First-principles data

compound & space group & method & average volume per atom [Å3/atom] \\
\hline
Hf$_2$WPt & Cmmm, orthorhombic & DFT (PBEsol) & 17.7 \\
Ti2Ag5 & I4/mmm & DFT (r2SCAN) & 17.2 \\